Calculated properties

When the (11-20) surface of Au2Ga2LaZn in P-3m1 (8.7 Å thick) is calculated with r2SCAN+SOC, the E_vac − E_F is 3.98 eV.
When Na replacing Co in delafossite CoO2Pt (1 of 7 replaced) is calculated with LDA (remark: doubtful), the near-Fermi-level density of states (DOS, window half-width ≈ 0.4 eV) is 0.547 states/eV per atom.
We ran r2SCAN on Sr5SSe4 in I4/mmm and found that its volume is 30.3 Å^3/atom.
When Sr3Ni3Ga4 in R3m is calculated with r2SCAN+rVV10, the calculated bandgap energy is 0.00 eV.
We ran r2SCAN on Sc6SiTe5 in C2/m and found that its volume is 24.9 Å^3/atom.
When neutral interstitial Zn in P2SrZn2 in P-3m1 (relative to the pure elements, supercell of 30 atoms) is calculated with PET-MAD-S 1.6 (machine-learned potential), the formation energy is 2.23 eV.
When NiSi4Ti in C2/m is calculated with HSEsol, the near-Fermi-level density of states (DOS, window half-width ≈ 0.4 eV) is 0.240 states/eV per atom.
When Rh replacing Co (site 1 of 2) in Al4Co2CuNi in Pmm2 (1 of 8 replaced) is calculated with SevenNet-l3i5 (machine-learned potential), the substitutional energy is -0.87 eV.
When the (110) surface of lithium aluminum selenide in I-42d (4.1 Å thick) is calculated with r2SCAN, the electron affinity is 2.83 eV.
We ran HSE06 on a (100) thin film of Au4BiPd4 (≈9-Å-thick layer, indices in the ordered crystal's lattice basis) and found that its near-Fermi-level density of states (DOS, window half-width ≈ 0.2 eV) is 0.392 states/eV per atom.
When BiIr4Sb3Se4 in R3 is calculated with HSE06, the theoretical density is 11.46 g/cm3, the average distance from each atom to its closest neighbor is 2.560 Å, the a-axis length is 8.820 Å, the length of lattice vector c is 10.70 Å, the avg. distance from Bi to its 4 NNs is 2.668 Å and the avg. distance from Sb to its 4 NNs is 2.610 Å.
When N substituting for S (site 3 of 4) in a sheet of Sn3GeS4Se4 (1 in 12) is calculated with PBEsol, the calculated largest gap near E_F is 0.450 eV and the calculated energy separation between the highest filled and lowest empty states is 0.000 eV.
When a neutral vacancy on the Zn sublattice (11-fold site) in Au6SnZn8 in R-3 (simulation box of 30 atoms) is calculated with PBEsol, the near-Fermi-level density of states (DOS, window half-width ≈ 0.4 eV) is 0.302 states/eV per atom.
We ran PBEsol on the (11-20) surface of AgAs2AuCa2 in P-6m2 (8.8 Å thick) and found that its surface energy per unit area is 0.92 J/m².
When Sn replacing Ga (next to 8 Ga and 1 Ge) in Ga8Ge in C2/m (1 of 24 replaced) is calculated with HSE06, the near-Fermi-level density of states (DOS, window half-width ≈ 0.4 eV) is 0.371 states/eV per atom.
We ran TASK on the (110) surface of Hf2CrIn in P4/mmm (11.5 Å film) and found that its net magnetization is 0.35 Bohr magnetons per atom.
We ran SG4 on the (100) surface of CrTi5 in Cmmm (8.9 Å thick) and found that its near-Fermi-level density of states (DOS, window half-width ≈ 0.2 eV) is 1.458 states/eV per atom.
When a neutral vacancy on the Ag sublattice in Ag2Pd9Pt in P4/mmm (simulation box of 24 atoms) is calculated with r2SCAN, the near-Fermi-level density of states (DOS, window half-width ≈ 0.4 eV) is 1.325 states/eV per atom.
We ran TM on Sn replacing Ge in dinickel germanide in P6_3/mmc (1 of 12 replaced) and found that its near-Fermi-level density of states (DOS, window half-width ≈ 0.4 eV) is 0.580 states/eV per atom.
We ran r2SCAN on B3Co6GeHf3Si2 in Fmm2 and found that its avg. distance from Ge to its 5 NNs is 2.263 Å.
We ran HSE06 on the (010) surface of AuBi4Pd in P2_1/c (10.2 Å thick) and found that its near-Fermi-level density of states (DOS, window half-width ≈ 0.2 eV) is 0.350 states/eV per atom.
When Pd8Rh in I4/mmm is calculated with HSE06, the near-Fermi-level density of states (DOS, window half-width ≈ 0.4 eV) is 1.252 states/eV per atom.
We ran r2SCAN on Pb6Se7Sn2Te in Pm and found that its a-axis length is 10.72 Å, its lattice parameter b is 4.375 Å and its length of lattice vector c is 10.77 Å.
When Cd replacing In (next to 4 S) in In6S5Se3 in R3m (1 of 12 replaced) is calculated with PBEsol, the near-Fermi-level density of states (DOS, window half-width ≈ 0.4 eV) is 0.268 states/eV per atom.
We ran r2SCAN on a neutral Ge vacancy in V6WGe in Pm-3 (32-atom cell) and found that its mean outward displacement of first-shell atoms from the defect site is 0.022 Å and its maximum atomic displacement in the host lattice is 0.036 Å.
When Ga2SeTe2 in Cc is calculated with LDA (remark: doubtful: it includes the strain energy of another functional's geometry), the formation energy is -0.34 eV atom⁻¹.
When the (010) surface of Mg2ScSn3 in Cmmm (7.1 Å thick) is calculated with LDA (remark: doubtful), the E_vac − E_F is 4.12 eV.
We ran r2SCAN+rVV10 on the (100) surface of HfNiRhZn in I-4m2 (6.0 Å thick) and found that its E_vac − E_F is 4.25 eV.
When a 2D sheet of titanium monotelluride in P4/nmm (4-layer slab) is calculated with rVV10, the cleaving energy is 0.58 J/m².
When the (100) surface of W5Ag3 in Immm (6.7 Å film) is calculated with r2SCAN (remark: doubtful: the cells may differ in a second way, such as a distortion that only some of them made, so their differences needn't come from the stated change), the surface energy per unit area is 1.89 J/m².
We ran HSE06 on neutral antisite In on the Sb sublattice (next to 3 B) in B4InSb5 in Cm (simulation box of 30 atoms) and found that its near-Fermi-level density of states (DOS, window half-width ≈ 0.4 eV) is 0.114 states/eV per atom.
We ran HSE06 on Zr substituting for Y in MgYRh in P31m (1 in 9) and found that its near-Fermi-level density of states (DOS, window half-width ≈ 0.4 eV) is 0.485 states/eV per atom.